DFT results

Zr3CuN (Cmcm) / r²SCAN / density 7.04 g cm⁻³ / E$_{compound}$ − E$_{competing}$ phases -26 meV/atom / E$_{coh}$ 6.10 eV/atom / DOS at the Fermi level 0.66 per eV per atom
RbV$_{3}$O$_{8}$ (P2$_{1}$/m) / r²SCAN+rVV10 / density 3.80 g cm⁻³ / E$_{compound}$ − E$_{competing}$ phases -14 meV/atom / E$_{coh}$ 5.77 eV/atom